{"compound": "reaction Ru(dmpd)2* → Ru(CH3C(CH)CHC(CH2)CH3)(dmpd)* + H* on Ru(0001) precovered with 5.0 H per nm²", "system": "1.59 nm² cell, dmpd: 2,4-dimethylpentadienyl", "method": "harmonic transition-state theory on rev-vdW-DF2", "remark": "this method missed its lab check on clean surfaces' barriers; the search may have missed a lower arrangement of the layer; the barrier may be too low, as DFT didn't follow the whole path; no saddle, as the path falls straight to the products; may be too fast, as any rise to the separated fragments isn't counted", "log10(k_1/s⁻¹), forward step, T = 200 °C": 13.0, "log10(k_1/s⁻¹), forward step, T = 300 °C": 13.1, "log10(k_1/s⁻¹), forward step, T = 400 °C": 13.1}
{"compound": "reaction MoCp2Cl* → MoCpCl* + (Cp)* on Mo(110)", "method": "harmonic transition-state theory on r2SCAN+rVV10//rev-vdW-DF2", "remark": "the same calculation in rev-vdW-DF2 missed its lab check on barriers; further bonds break past the saddle", "log10(k_1/s⁻¹), forward step, T = 200 °C": 6.8, "log10(k_1/s⁻¹), forward step, T = 300 °C": 8.0, "log10(k_1/s⁻¹), forward step, T = 400 °C": 8.8, "base-10 logarithm of the per-site reverse rate constant in s⁻¹ at 300 °C and unit coverages": 3.8}